Mg substituted on the Al site at the (211) twin boundary in CuAl₂ (θ phase) (solute coverage 1.36 atoms/nm²) was studied in RPBE (remark: not checked against measurements; may include another fault beside the boundary), where its segregation energy from the same sort of site in bulk CuAl2 (negative if bound) (most stable site) equals -0.29 eV.